Calculated properties

Q: What does r²SCAN give for Mg2Ge2PSb3 (C2)?
A: The hole effective mass m_h* harmonically averaged over directions is 0.164 mₑ, the VRH shear modulus G is 23.55 GPa, the VRH Young's modulus is 61.08 GPa, the Poisson's ratio from the Hill-averaged bulk and shear moduli is 0.297, the polycrystalline longitudinal sound velocity is 4.373 km/s and the speed of sound (shear waves, polycrystal) is 2.351 km/s.

Q: What does vdW-DF-cx give for aluminium niobate (C2/c)?
A: The hole effective mass m_h* harmonically averaged over directions is 1.101 mₑ.

Task: estimate the TASK result for MgAsP (Pna2₁).
Answer: hole effective mass m_h* harmonically averaged over directions 1.127 mₑ

Task: estimate the LDA result for calcium orthovanadate (C2/m) (remark: doubtful).
Answer: hole effective mass m_h* harmonically averaged over directions 2.165 mₑ